Calculated properties

| Formula | Space group | Case | Theory | Result |
|---|---|---|---|---|
| Pb5SSe3Te | I4mm | -1.5% uniaxial strain along [001] | DFT (PBEsol) | energy relative to the unstrained cell 1.781 meV/atom; uniaxial stress, positive in tension -1.500 GPa |
| VZnAgO₄ | I4̄, #82 | (100) plane strained biaxially by -0.8% | SevenNet-0 (machine-learned potential) | energy relative to the unstrained cell 0.371 meV/atom; mean in-plane stress, positive in tension -0.459 GPa |